At the DFT (r2SCAN) level, Co1 Mn3 V2 (P4/mmm) shows a magnetic moment per atom of 0.85 μB per atom.
At the DFT (r2SCAN) level, Ba35HgO36 (P3m1) shows a magnetic moment per atom of 0.00 μB per atom.
At the hybrid DFT (HSE06) level, Al8 As5 Ga2 P5 (P1) shows a magnetic moment per atom of 0.00 μB per atom.
According to r2SCAN+rVV10, Mg1 Na2 Se4 Sn1 (P4/nbm) has a magnetic moment per atom of 0.00 μB per atom.
At the DFT (r2SCAN) level, Co2 Ge1 Mn2 Ni2 Sn1 (Amm2) shows a magnetic moment per atom of 1.38 μB per atom.
According to DFT (PBEsol), B3 Ta1 Ti1 (Cmcm) has a magnetic moment per atom of 0.00 μB per atom.
According to r2SCAN+rVV10, Cs1 Ge3 Ir3 Th1 (P4/nmm) has a magnetic moment per atom of 0.00 μB per atom.
According to DFT (r2SCAN), Mn7 Sb2 Si1 (I4mm) has a magnetic moment per atom of 0.25 μB per atom.
According to DFT (r2SCAN), N27 Ta1 V26 (P-6m2) has a magnetic moment per atom of 0.00 μB per atom.
According to DFT (r2SCAN), Cr1 Cu1 O4 (Cmcm) has a magnetic moment per atom of 0.00 μB per atom.
At the DFT (r2SCAN) level, Lu2CoRuGa2 (Pmc21) shows a magnetic moment per atom of 0.00 μB per atom.
At the DFT (r2SCAN) level, F2 O4 Sb1 Ta1 (C2) shows a magnetic moment per atom of 0.00 μB per atom.
At the DFT (r2SCAN) level, KCa6O6(O2) (P-1) (remark: the magnetic order is undecided) shows a magnetic moment per atom of 0.07 μB per atom.
According to DFT (r2SCAN), Al1 Ga1 Si1 Zr1 (I-4m2) has a magnetic moment per atom of 0.00 μB per atom.
At the DFT (r2SCAN) level, Ni16Si31B (I-43m) shows a magnetic moment per atom of 0.00 μB per atom.
At the DFT (r2SCAN) level, Ti4CuGa11 (I4/mmm) shows a magnetic moment per atom of 0.00 μB per atom.